DFT results

Crystal  Symmetry  System  Functional  Remark  Result
hafnium oxide  Pca21  N_O-F_O pair, charge -1, spin 1/2, on the O site with 3 Hf at a mean 2.10 Å and the O site with 4 Hf at a mean 2.18 Å, about C1 symmetry, nucleus: Hf with 7 O at 2.04 to 2.24 Å, 3.37 Å from the atom with the most spin  DD-PBE0 on HSE06 geometries  hardly checked against measurements for such a metal; this charge is never the stable one; the electron may be partly the host's own; the orbital term is left out, and may be large; the isotropic part lacks core polarization  ¹⁷⁷Hf Fermi contact hyperfine interaction 32.9 MHz; ¹⁷⁷Hf anisotropic hyperfine parameter b (A∥ = a + 2b) -0.96 MHz
Si(100)-2×1 surface saturated with H–Si–Si–OH dimers, all oriented the same way within a row  -  C atom (in a molecule with no bond to the surface; bonded to 3 H and Si; one of 6 alike) of intact adsorbed SiMe3(NHSiMe3), coverage = 0.85/nm2  r2SCAN on r2SCAN+rVV10 geometries  the surface is metastable, as it has a lower form  net Bader charge of the carbon atom in the ground state -0.68 e; final-state Bader charge of C, including the core-hole charge -1.38 e; number of electrons gained by the adsorbate on core-hole formation from Bader analysis, which overestimates the charge transfer 0.06; highest minus lowest initial-state C 1s core-level shift (CLS) among like atoms 0.31 eV
α-cristobalite SiO2(101) with 4.9 single silanols per nm²  -  reaction O-H* + O-AlMe2* → (O)2AlMe* + CH4 (later ligand exchange; following O-H* + AlMe3 → O-AlMe2* + CH4; the grafted Al is bonded to one O and one OH of the surface), 1.63 nm² cell  HSE06-D3(BJ)//r2SCAN+rVV10  r2SCAN+rVV10 missed its lab check on barriers  activation energy 0.61 eV; reverse activation energy relative to the adsorbed products 1.47 eV
O_i near SiO2/4H-SiC on the polar (0001) and (0001̄) faces (model 3)  -  0.3 Å into the 4H-SiC from interface 1, the Si face, (0001), of 4H-SiC against SiO2, bonded to 2 Si at charge 0, bonded to 2 Si at charge -2  DFT-HSE06  one site in one model; a metastable level; its depth differs with its charge; this method missed its lab check; includes rebonding  mass-weighted displacement ΔQ between charge states -1 and -2 7.7 amu^½ Å
orthorhombic (Pca2_1) Hf0.5Zr0.5O2(001) ferroelectric capacitor with Mo(110) electrodes at zero bias  -  8 cation planes, ordered alloy, coherently strained bcc Mo, abrupt single-domain, P (vs cubic fluorite) from bottom to top, H_i between cation planes 5 and 6 from the bottom, 1 per 79 Å², neutral cell  r2SCAN+rVV10  not checked against measurements  ΔN_e (Bader, defect to bottom electrode's own atoms) 0.08; defect-to-top-electrode electron transfer (Bader, electrode atoms only) 0.21; Bader charge of the added H 0.59 e
a-In–Ga–Zn–O with cation ratio In:Ga:Zn = 1:4:1  -  O atom (neighbours Ga at 1.88 Å (which has 4 O), Ga at 1.95 Å (5 O), Ga at 1.95 Å (4 O); 3.85 Å from the defect) at an O vacancy (charge 0; the missing O was bonded to 2 Ga and 1 Zn; nearest metals Ga at 1.5 Å, Ga at 1.6 Å, Zn at 2.7 Å, Ga at 3.0 Å and Ga at 3.5 Å)  DFT-r2SCAN  such values missed their lab check; a learned potential made the glass  ¹⁷O NMR quadrupolar coupling parameter C_Q 5.59 MHz; EFG tensor asymmetry 0.36
amorphous In-Ga-Zn oxide (In:Ga:Zn = 1:1:4)  -  O atom (bonded to 4 Zn at 1.93 to 2.10 Å), defect-free, quenched sample 5  DFT-r2SCAN  such values missed their lab check; a learned potential made the glass  ¹⁷O NMR quadrupolar coupling parameter C_Q 2.57 MHz; EFG tensor asymmetry 0.74
a-InGaO (In:Ga = 1:1)  -  O atom (bonded to 2 In and 2 Ga; 2.52 Å from the defect) at an O vacancy holding two H (charge +2; as one H on metal and a hydroxyl; the missing O was bonded to 3 In and 1 Ga; nearest metals In at 2.0 Å, In at 2.2 Å, Ga at 2.4 Å, In at 2.8 Å and In at 3.8 Å)  LAK on r2SCAN geometries  such values missed their lab check; a learned potential made the glass  ¹⁷O NMR quadrupolar coupling parameter C_Q -2.94 MHz
ZB indium phosphide  -  Si_In-Mg_In pair, charge 0, atom: Si with 4 P at 2.27 to 2.30 Å, part of the defect  DFT-r2SCAN  -  net Bader charge on Si in the ground state 1.84 e
initially bare ZrN(100), after replacing 4.8 N per nm² by 3 Cl each  -  reaction N(surface) + 3/2 Cl2(g) → 3 Cl(surface) + 1/2 N2(g), 0.84 nm² cell  rev-vdW-DF2//r2SCAN+rVV10  not checked against measurements; a rebuilt layer, which a real surface needn't reach  mean energy of reaction for building up this coverage from zero -4.85 eV
a-InZnO (In:Zn = 1:5)  -  In atom (bonded to 5 O at 2.12 to 2.18 Å), pristine structure from quench run 3  HSE06 on r2SCAN geometries  such values missed their lab check, which had only other elements; a learned potential made the glass; the sign means little, as η is near 1  quadrupole coupling constant C_Q of ¹¹⁵In 153 MHz
clean Ru(0001)  -  surface Ru atom (bonded to 9 Ru, and to C of the adsorbate; level with the adsorbate-free surface's top heavy atom) beside intact adsorbed ZrCp(NMe2)3, coverage = 0.99/nm2  r2SCAN ΔSCF on r2SCAN+rVV10 geometries  its lab check passed, but had no case like this; partly dissociated, with a bond stretched by over 18%  Ru 3d5/2 core-level binding energy (CLBE, Fermi-level reference, aligned to one measured peak) 279.57 eV; Ru 3d5/2 core-level shift with respect to the substrate line -0.43 eV; Ru 3d5/2 core-level shift excluding final-state screening, relative to the same line of the substrate -0.35 eV; final-state (screening) contribution to the Ru 3d5/2 binding energy shift from the substrate line -0.08 eV
rock-salt MgO with 4 Zn for Mg in 16 formula units  -  one quasi-random cell, stress-free, space group Fmm2, pseudocubic axes a ≤ b ≤ c  DFT (LDA)  the same calculation in PBEsol on the r2SCAN+rVV10 structure missed its lab check  high-frequency dielectric constant along a 3.51; ε_∞ along b 3.51; optical permittivity ε_∞ along c 3.55
unsupported (111) thin film of fluorite-structured CeO2 (Fm-3m) with 5 cation layers  -  3 NH3(ads) per side per cell, cell area 51 Å²  PBEsol on r2SCAN+rVV10 geometries  not checked against measurements; some molecules are loosely bound and turn easily; sensitive to the arrangement of H  abs. face-to-face vacuum-level offset 0.01 eV
the gas-phase ligand exchange Rh(C2H5)2Cl + Zn(C2H5)2 → Rh(C2H5)3 + Zn(C2H5)Cl  -  -  PBE0-D3(BJ)//ωB97X-D3(BJ)  not checked against measurements  molar reaction enthalpy Δ_rH at T = 298 K -55.5 kJ mol⁻¹
a-In–Ga–Zn–O with cation ratio In:Ga:Zn = 1:1:2  -  O atom (bonded to 3 In and 1 Ga; 3.63 Å from the defect) at interstitial H (charge +1; as a hydroxyl; nearest metals Ga at 2.5 Å, In at 2.7 Å, Zn at 2.7 Å, Zn at 2.7 Å and Zn at 2.9 Å)  DFT-r2SCAN  such values missed their lab check; a learned potential made the glass  ¹⁷O NMR quadrupolar coupling parameter C_Q -2.66 MHz; EFG tensor asymmetry 0.82
the reaction IrCp(CO)2* + O* → Ir(CO)2* + cyclo[CH(O)CHCHCHCH]* on Ir(100)  -  -  optB88-vdW//rev-vdW-DF2  this method puts whole depositions too far uphill; an adsorbate's ring lies on the surface, and has nearly left its metal  ΔE of reaction with adsorbates at infinite separation 0.07 eV
clean GaN(10-10) under −1.5% biaxial strain  -  reaction Ga(CH3)3(g) → Ga(CH3)2* + CH3* (dissociative adsorption; Ga(CH3)2 goes to the N atom and CH3 to the Ga atom) at two bonded surface atoms (bare Ga and bare N), surface supercell of 1.28 nm²  r2SCAN+rVV10  this method missed its lab check on barriers; no saddle was found; the barrier from the intact adsorbed state is unknown  E_a (relative to the path's starting point) 0.00 eV
amorphous In-Ga-Zn oxide (In:Ga:Zn = 1:3:6)  -  O atom (bonded to 1 Ga and 3 Zn; 3.25 Å from the defect) at an O vacancy holding one H (charge +1; as H on metal; the missing O was bonded to 4 Zn; nearest metals Zn at 1.8 Å, Zn at 2.1 Å, Zn at 2.7 Å, Zn at 2.8 Å and Ga at 3.5 Å)  LAK on r2SCAN geometries  such values missed their lab check; a learned potential made the glass  ¹⁷O NMR quadrupolar coupling parameter C_Q 1.44 MHz
InF3(01-12)  -  reaction In(CH3CN)* + CH3CN(g) → In(CH3CN)2* at a top In atom (originally bonded to 6 F), 1.17 nm² cell  rev-vdW-DF2//r2SCAN+rVV10  not checked against measurements; a state may be metastable  ΔE_uptake of the ligand 0.00 eV
AlP (F-43m) with O replacing 3.12% of the P atoms (7.6×10²⁰ cm⁻³)  -  neutral impurities periodically arranged on sites of 3m symmetry, undoped crystal's r2SCAN cell dimensions, no spin-orbit interaction  DFT-r2SCAN  not checked against measurements  doping-induced energy shift of the lowest sublevel of the split minority-spin conduction band minimum -0.230 eV; spectral weight of the lowest minority-spin CBM-derived level 21 %; shift of the second-lowest minority-spin CBM-derived level upon doping 0.044 eV; spectral weight of the second-lowest-energy component of the split conduction band minimum in the minority-spin channel 65 %; doping-induced shift of the third-lowest level into which the conduction band edge splits, minority spin 0.483 eV; minority-spin spectral weight of the third-lowest split conduction-band-edge level 12 %
the reaction Al(CH3)2F* → Al(CH3)F* + CH3* on Rh(211)  -  -  RPBE//rev-vdW-DF2  -  forward activation barrier from the adsorbed reactant 0.00 eV; E_TS relative to the gas-phase reactant -1.29 eV
O migration toward the surface in the Si/Ti-terminated C54-TiSi2(131) slab  -  axes a < b < c, the most weakly bound atom of an adsorbed layer of 5.4 O atoms/nm² (4 per cell), with the others left on the surface, from its most stable site up to 2.15 Å deep to that on the surface  BEEF-vdW + harmonic transition-state theory on rescaled rev-vdW-DF2 geometries and vibrations  not checked against measurements; metastable, as a structure with another adatom moved lies lower; a lower route may have been missed; the saddle leads to a state with another adatom moved  log10 of the rate coefficient in 1/s at 200 °C 12.5; log10 of the rate coefficient in 1/s at 300 °C 12.5; log10 of the rate coefficient in 1/s at 400 °C 12.6
intermediate of the gas-phase ligand exchange Nb((CH3)3CN)(N(CH3)2)3 + AlH(CH3)2 → NbH((CH3)3CN)(N(CH3)2)2 + Al(N(CH3)2)(CH3)2  -  spin multiplicity 1, containing both the breaking and the forming bonds  r2SCAN-D4//ωB97X-D3(BJ)  not checked against measurements  relative enthalpy ΔH at 298 K (isolated reactants taken as zero) -151.4 kJ mol⁻¹
an extra Al atom in hydrogenated amorphous silicon carbonitride (SiCN:H) with 21% H  -  charge 0, mean over cells  PBEsol on r2SCAN geometries  not checked against measurements; the glass is a bond-switching model; the guest binds to a flaw of the glass in some cells  E_m for migration 10 Å away from the lowest-energy site 4.28 eV
the reaction HfH(cyclo[CCHCHCHCH])(NH)* → HfH(cyclo[CCHCHCHCH])* + NH* on Hf/N-terminated HfN(100)  -  -  rev-vdW-DF2  this method missed its lab check  forward activation barrier from the adsorbed reactant 2.30 eV
amorphous Ga-Zn oxide (Ga:Zn = 1:2)  -  O atom (bonded to 2 Ga and 1 Zn; 3.09 Å from the defect) at interstitial H (charge -1; as H on metal; nearest metals Ga at 1.6 Å, Ga at 2.4 Å, Zn at 3.0 Å, Zn at 3.2 Å and Zn at 3.3 Å)  LAK on r2SCAN geometries  such values missed their lab check; a learned potential made the glass; usually not the lowest form at this charge; includes a lasting rearrangement of the glass  ¹⁷O NMR quadrupolar coupling parameter C_Q 5.49 MHz
wurtzite zinc oxide  P63mc  N_O-Ag_Zn pair, charge +3, spin 1/2, about Cs symmetry, nucleus: Ag with 2 O at 2.00 Å and 1 N at 2.04 Å, part of the defect, 2.04 Å from the atom with the most spin  PBEsol on HSE06 geometries  transition-metal guests' couplings missed their lab check; the orbital term is left out, and may be large  axial component b of the ¹⁰⁷Ag hyperfine tensor (A_∥ = A_iso + 2b) 0.76 MHz
a-InZnO (In:Zn = 1:2)  -  O atom (of a hydroxyl; neighbours In at 2.10 Å (which has 6 O), Zn at 2.11 Å (4 O), Zn at 2.43 Å (5 O); H at 0.968 Å; 0.97 Å from the defect) at interstitial H (charge +1; as a hydroxyl; nearest metals Zn at 2.5 Å, In at 2.6 Å, Zn at 2.6 Å, Zn at 2.6 Å and In at 3.0 Å)  r2SCAN with a full core hole  such values missed their lab check; a learned potential made the glass; includes a lasting rearrangement of the glass  E_onset(with defect) − E_onset(without defect) for the same atom's O K-edge absorption 1.79 eV; change in oxygen K-edge X-ray absorption centroid energy from that of the same atom without the defect 0.61 eV
O diffusion along the symmetrical [1-10] tilt boundary (Σ = 3, (111) boundary plane) in body-centred cubic W  -  -  DFT-PBEsol  the same calculation in r2SCAN missed its lab check  O interstitial migration barrier along [1-10] 1.61 eV; O interstitial migration barrier along [11-2] 1.61 eV
MoBr4 adsorbed on Si-terminated tetragonal MoSi2(112) precovered with 4.0 N(CH3)2 per nm²  -  A = 1.24 nm²  optB88-vdW//rev-vdW-DF2  the same calculation in rev-vdW-DF2 missed its lab check on clean surfaces; an adsorbed state may be short-lived  E_ads (negative if bound) -0.74 eV
hydroxylated monoclinic ZrO2(-111), with 4.5 bridging OH per nm²  -  Co atom (bonded to 7 C) of intact adsorbed CoCp(CO)2, coverage 0.75 per nm²  HSE06 ΔSCF on r2SCAN+rVV10 geometries  not checked against measurements; less sure for a transition metal in a compound  Co 2p3/2 core-level shift relative to Co bonded to 7 C in gas-phase CpCo(CO)2 -0.32 eV